First-principles data

r²SCAN, initial state alone run on BaScPt₂Bi₂ (P3m1), element: Pt finished: average platinum 4f7/2 XPS binding energy (initial-state estimate) = 70.57 eV, largest initial-state Pt 4f7/2 core-level shift between any two sites = 0.91 eV